First-principles data

AlGaMgS4 (I-4) / r2SCAN / average second-order on-site IFC of Mg atoms: 108 N/m / average second-order on-site IFC of Ga atoms: 186 N/m / average second-order on-site IFC of Al atoms: 215 N/m / average second-order on-site IFC of S atoms: 152 N/m
Nb4Sr5O15 (P-3c1) / r2SCAN / Sr c-axis RMS displacement at 298 K: 0.093 angstrom / √⟨u_⊥c²⟩ of Sr at 298 K: 0.086 angstrom / Nb c-axis RMS displacement at 298 K: 0.059 angstrom / √⟨u_⊥c²⟩ of Nb at 298 K: 0.061 angstrom / O c-axis RMS displacement at 298 K: 0.100 angstrom / √⟨u_⊥c²⟩ of O at 298 K: 0.094 angstrom
MoCa2O4 (Pbca) / r2SCAN+U / square root of the a-axis mean-square displacement of Ca at 298 K: 0.090 angstrom / root-mean-square displacement of calcium atoms along b at 298 K: 0.087 angstrom / Ca c-axis RMS displacement at 298 K: 0.073 angstrom / square root of the a-axis mean-square displacement of Mo at 298 K: 0.057 angstrom / root-mean-square displacement of molybdenum atoms along b at 298 K: 0.057 angstrom / Mo c-axis RMS displacement at 298 K: 0.066 angstrom
ordered In0.125Ga0.875As (F-43m) / r2SCAN / Fröhlich coupling constant αh: 0.16 / electron Fröhlich coupling constant: 0.053
C8HCsN4O2 (P-1) / r2SCAN + spin-orbit coupling / undoped electrical conductivity over relaxation time along the best-conducting direction at 900 K: 0.00043 ×10¹⁸ per Ω m s / σ/τ (no doping, second principal direction, T = 900 K): 4e-05 ×10¹⁸ per Ω m s / relaxation-time-normalized conductivity at 900 K (undoped, third-highest principal value): 9.9e-06 ×10¹⁸ per Ω m s
spiroffite (Mn2Te3O8) / r2SCAN+U / magnetization M: 0.00 Bohr magnetons per atom
DyFeO3 (Pnma), at 300 K / r2SCAN+U / lattice contribution to the thermal conductivity parallel to a: 5.5 W/m-K / phonon thermal conductivity along b: 5.3 W/m-K / κph ∥ c: 5.9 W/m-K
RbGe3NbO9 (P-6c2) / r2SCAN (remark: signs depend on the cell's orientation) / piezoelectric stress coefficient e22: -0.03 C/m2